Simulation summary

compound	case	functional	remark	transition level above valence band of monolayer WS2 (+1/0) [eV]
O vacancy near the interface of a-HfO<sub>2</sub> on ML WS<sub>2</sub>	3.0 Å from interface 2 in a-HfO<sub>2</sub>, coordinated by 4 Hf	r²SCAN+rVV10	one site in one model; one charge is only metastable; the same calculation in HSE06 missed its lab check	2.11